DFT results

r2SCAN+D3(BJ)-ATM run on K2Na2ThO4 (C2/m), (001) surface, 14.2 Å film finished: ionization potential = 2.81 eV